First-principles data

Crystal  Space group  Method  Computed minimum direct energy gap [eV]  Computed SOC-corrected band gap [eV]
triclinic ZnGa3ON3  P1  HSE  2.61  2.61